ωB97X-D3(BJ) run on the gas-phase protolysis TaCp(CO)4 + HCOOH → Ta(HCOO)(CO)4 + CpH finished: Ta-C distance (reacting bond in the first reactant) = 2.39 Å, Ta-C Mayer bond order (reacting bond in the first reactant) = 1.89, Hirshfeld charge on the Ta in the first reactant = 0.17 e, H-O distance (reacting bond in the second reactant) = 0.97 Å, H-O Mayer bond order (reacting bond in the second reactant) = 0.95
ωB97X-D3(BJ) run on pre-reaction complex of the gas-phase protolysis Ta(CH₃)₃Cl₂ + HBr → Ta(CH₃)₂BrCl₂ + CH₄, S = 0 finished: Ta-C distance (bond that the reaction breaks) = 2.14 Å, Ta-C Mayer bond order (bond that the reaction breaks) = 1.12, H-Br distance (bond that the reaction breaks) = 1.42 Å, H-Br Mayer bond order (bond that the reaction breaks) = 0.95, Ta-Br distance (bond that the reaction forms) = 4.13 Å, Ta-Br Mayer bond order (bond that the reaction forms) = 0.06
ωB97X-D3(BJ) run on exchange reaction Ta(CH₃)₃Cl₂(g) + GeH₄(g) → TaH(CH₃)₂Cl₂(g) + GeH₃CH₃(g) finished: Ta-C distance (reacting bond in the first reactant) = 2.14 Å, Ta-C Mayer bond order (reacting bond in the first reactant) = 1.10, Hirshfeld charge on the Ta in the first reactant = 0.68 e, Ge-H distance (reacting bond in the second reactant) = 1.53 Å, Ge-H Mayer bond order (reacting bond in the second reactant) = 0.96, Hirshfeld charge on the Ge in the second reactant = 0.24 e
ωB97X-D3(BJ) run on the reactant complex of the gas-phase ligand exchange TaCp(CO)4 + AlCl3 → TaCl(CO)4 + AlCpCl2, singlet finished: Ta-C distance (bond that the reaction breaks) = 2.39 Å, Ta-C Mayer bond order (bond that the reaction breaks) = 1.99, Al-Cl distance (bond that the reaction breaks) = 2.12 Å, Al-Cl Mayer bond order (bond that the reaction breaks) = 1.09, Ta-Cl distance (bond that the reaction forms) = 4.32 Å, Ta-Cl Mayer bond order (bond that the reaction forms) = 0.03
ωB97X-D3(BJ) run on pre-reaction complex of the gas-phase protolysis Ta(CH₃)₂Cl₂I + HI → Ta(CH₃)Cl₂I₂ + CH₄, S = 0 finished: Ta-C distance (bond that the reaction breaks) = 2.13 Å, Ta-C Mayer bond order (bond that the reaction breaks) = 1.13, H-I distance (bond that the reaction breaks) = 1.61 Å, H-I Mayer bond order (bond that the reaction breaks) = 0.96, Ta-I distance (bond that the reaction forms) = 4.76 Å, Ta-I Mayer bond order (bond that the reaction forms) = 0.03
ωB97X-D3(BJ) run on post-reaction complex of the ligand exchange TaH(CH₃)₂Cl₂ + BH₃ → TaH₂(CH₃)Cl₂ + BH₂CH₃ in the gas phase, S = 0 finished: Ta-C distance (bond that the reaction breaks) = 3.81 Å, Ta-C Mayer bond order (bond that the reaction breaks) = 0.00, B-H distance (bond that the reaction breaks) = 1.29 Å, B-H Mayer bond order (bond that the reaction breaks) = 0.54, Ta-H distance (bond that the reaction forms) = 1.95 Å, Ta-H Mayer bond order (bond that the reaction forms) = 0.40